First-principles data

Within DFT (r2SCAN), Nd4N2Se3 (space group C2/c) is found to have an averaged Nd self-IFC of 159 N/m, an averaged N self-IFC of 175 N/m and an averaged Se self-IFC of 82 N/m.

CaZn2TeO6 (space group R3) was studied in DFT (r2SCAN), where its averaged Ca self-IFC equals 158 N/m, its averaged Zn self-IFC equals 142 N/m, its averaged Te self-IFC equals 725 N/m and its averaged O self-IFC equals 219 N/m.

CoHf4P (space group #124) was studied in DFT (r2SCAN), where its averaged Hf self-IFC equals 141 N/m, its averaged Co self-IFC equals 110 N/m and its averaged P self-IFC equals 128 N/m.

Within r2SCAN+rVV10, PdGeO4 (space group #12) is found to have an averaged Pd self-IFC of 681 N/m, an averaged Ge self-IFC of 377 N/m and an averaged O self-IFC of 262 N/m.

ZrAlCuS4 (space group #74) was studied in DFT (r2SCAN), where its averaged Cu self-IFC equals 63 N/m, its averaged Al self-IFC equals 109 N/m, its averaged Zr self-IFC equals 161 N/m and its averaged S self-IFC equals 141 N/m.

Within r2SCAN+U, CrAg3F7 (space group #8) is found to have an averaged Ag self-IFC of 82 N/m, an averaged Cr self-IFC of 431 N/m and an averaged F self-IFC of 97 N/m.

Within DFT (r2SCAN), Mg6SiO8 (space group #225) is found to have an averaged Mg self-IFC of 201 N/m, an averaged Si self-IFC of 467 N/m and an averaged O self-IFC of 243 N/m.

Within r2SCAN+rVV10, Y2BaTe4 (space group #63) is found to have an averaged Ba self-IFC of 59 N/m, an averaged Y self-IFC of 97 N/m and an averaged Te self-IFC of 79 N/m.

Within r2SCAN+rVV10, Cd3Se2S (space group #9) is found to have an averaged Cd self-IFC of 92 N/m, an averaged Se self-IFC of 121 N/m and an averaged S self-IFC of 124 N/m.

AgSnF6 (space group P-1) was studied in DFT (r2SCAN), where its averaged Ag self-IFC equals 204 N/m, its averaged Sn self-IFC equals 535 N/m and its averaged F self-IFC equals 127 N/m.

lanthanum chromite (space group #167) was studied in r2SCAN+U, where its averaged La self-IFC equals 174 N/m, its averaged Cr self-IFC equals 379 N/m and its averaged O self-IFC equals 188 N/m.

In2ZnSe2S2 (space group #1) was studied in r2SCAN+rVV10, where its averaged Zn self-IFC equals 101 N/m, its averaged In self-IFC equals 155 N/m, its averaged Se self-IFC equals 127 N/m and its averaged S self-IFC equals 132 N/m.

Within r2SCAN+U, sarcopside-type Ni3(PO4)2 (space group P21/c) is found to have an averaged Ni self-IFC of 192 N/m, an averaged P self-IFC of 981 N/m and an averaged O self-IFC of 343 N/m.

praseodymium oxybromide (space group #129) was studied in r2SCAN+rVV10, where its averaged Pr self-IFC equals 197 N/m, its averaged O self-IFC equals 164 N/m and its averaged Br self-IFC equals 61 N/m.

MgTi2O2(PO4)2 (space group P21/c) was studied in DFT (r2SCAN), where its averaged Mg self-IFC equals 175 N/m, its averaged Ti self-IFC equals 446 N/m, its averaged P self-IFC equals 1002 N/m and its averaged O self-IFC equals 337 N/m.

Within DFT (r2SCAN), Ca2SiS4 (space group Pnma) is found to have an averaged Ca self-IFC of 85 N/m, an averaged Si self-IFC of 306 N/m and an averaged S self-IFC of 136 N/m.

Within r2SCAN+U, MnNbF6 (space group P-1) is found to have an averaged Mn self-IFC of 157 N/m, an averaged Nb self-IFC of 528 N/m and an averaged F self-IFC of 110 N/m.

Within DFT (r2SCAN), CaTe2O5 (space group #14) is found to have an averaged Ca self-IFC of 127 N/m, an averaged Te self-IFC of 460 N/m and an averaged O self-IFC of 207 N/m.

GaCoCuO4 (space group #74) was studied in r2SCAN+U, where its averaged Cu self-IFC equals 299 N/m, its averaged Co self-IFC equals 201 N/m, its averaged Ga self-IFC equals 271 N/m and its averaged O self-IFC equals 212 N/m.

Sr2Mn3H2P4O16 (space group #14) was studied in r2SCAN+U, where its averaged Sr self-IFC equals 95 N/m, its averaged Mn self-IFC equals 137 N/m, its averaged H self-IFC equals 173 N/m, its averaged P self-IFC equals 1023 N/m and its averaged O self-IFC equals 345 N/m.

Within DFT (r2SCAN), Ti5Si4 (space group #62) is found to have an averaged Ti self-IFC of 187 N/m and an averaged Si self-IFC of 190 N/m.

Within DFT (r2SCAN), Ba2O(SO4) (space group C2/m) is found to have an averaged Ba self-IFC of 113 N/m, an averaged S self-IFC of 1198 N/m and an averaged O self-IFC of 292 N/m.

In2CuAsS2 (space group #119) was studied in DFT (r2SCAN), where its averaged Cu self-IFC equals 43 N/m, its averaged In self-IFC equals 140 N/m, its averaged As self-IFC equals 166 N/m and its averaged S self-IFC equals 124 N/m.

Within DFT (r2SCAN), KLiPO3F·H2O (space group #14) is found to have an averaged K self-IFC of 41 N/m, an averaged Li self-IFC of 83 N/m, an averaged H self-IFC of 262 N/m, an averaged P self-IFC of 1064 N/m, an averaged O self-IFC of 402 N/m and an averaged F self-IFC of 195 N/m.

bismuth oxyselenide (space group #15) was studied in r2SCAN+rVV10, where its averaged Bi self-IFC equals 145 N/m, its averaged O self-IFC equals 118 N/m and its averaged Se self-IFC equals 67 N/m.

Zn3Ti3N (space group #227) was studied in DFT (r2SCAN), where its averaged Ti self-IFC equals 166 N/m, its averaged Zn self-IFC equals 131 N/m and its averaged N self-IFC equals 204 N/m.

GaCa3P3 (space group #64) was studied in DFT (r2SCAN), where its averaged Ca self-IFC equals 72 N/m, its averaged Ga self-IFC equals 164 N/m and its averaged P self-IFC equals 110 N/m.

epsilon-SnAg3 (space group #59) was studied in DFT (r2SCAN), where its averaged Ag self-IFC equals 55 N/m and its averaged Sn self-IFC equals 75 N/m.

K3Gd(PO4)2 (space group P21/m) was studied in DFT (r2SCAN), where its averaged K self-IFC equals 50 N/m, its averaged Gd self-IFC equals 210 N/m, its averaged P self-IFC equals 1009 N/m and its averaged O self-IFC equals 313 N/m.

Within r2SCAN+rVV10, RhSeF (space group P3m1) is found to have an averaged Rh self-IFC of 292 N/m, an averaged Se self-IFC of 236 N/m and an averaged F self-IFC of 68 N/m.

C6H6N2O8U (space group #7) was studied in r2SCAN+rVV10, where its averaged U self-IFC equals 775 N/m, its averaged C self-IFC equals 820 N/m, its averaged O self-IFC equals 405 N/m, its averaged N self-IFC equals 627 N/m and its averaged H self-IFC equals 232 N/m.

Within r2SCAN+U, MnCo3La4O12 (space group #2) is found to have an averaged La self-IFC of 163 N/m, an averaged Co self-IFC of 295 N/m, an averaged Mn self-IFC of 445 N/m and an averaged O self-IFC of 153 N/m.